First-principles data

gas-phase reaction TiCl4(NMe3) → TiCl4 + NMe3 by PBE0-D3(BJ) → reactant Ti-N distance to the leaving group 2.405 angstrom, overall Wiberg-Mayer bond order between the leaving ligand and the rest of the complex 0.28, relaxed bond stiffness (inverse compliance) of the bond being cleaved 52 N/m, net Bader charge on the leaving group in the reactant 0.10 e, electronic bond dissociation energy without fragment relaxation 132 kJ mol⁻¹